Calculations on La4AlGa3O12 (No. 2) with PBEsol yield a Debye temperature from elastic constants of 518.8 K. Calculations on Mo2WAl (No. 123) with optPBE-vdW yield a Debye temperature from elastic constants of 354.8 K. Calculations on BaCaPH (No. 186) with PBEsol yield a Debye temperature from elastic constants of 257.4 K. Calculations on KGaPbS4 (No. 82) (on the lattice of KGaSnS4) with r2SCAN yield a Debye temperature from elastic constants of 172.8 K.